Simulation summary

Calculations on the band of the wag of BH2 bonded to Si (one mode per cell) at the reacting site after the step BH3(g) → BH2* + H* (at an adatom and the nearest rest atom (bare Si and bare Si)) on clean Si(111)-2×2 with adatoms (1.5 nm² cell) with DFT-PBEsol (remark: not checked against measurements; the product may have lower forms) yield an IIR per cell (E ⊥ surface) of 4.6 km/mol.

With DFT-PBEsol, we obtain for the band of the antisymmetric Si-O stretch of O bonded to two Si (the lower in wavenumber of 2 such; one mode per cell) at the reacting site after the step O-H* + O-SiH3* → (O)2SiH2* + H2 (earlier: SiH3(NiPr2) binds at O-H and loses NiPr2 as HNiPr2) on amorphous SiO₂ slab bearing 4.1 OH per square nanometer of surface (1.5 nm² cell) (remark: not checked against measurements; one small patch, and a learned potential made the glass; the product may have lower forms; rough, from few k-points) an in-plane IR intensity per cell (x + y) of 150 km/mol.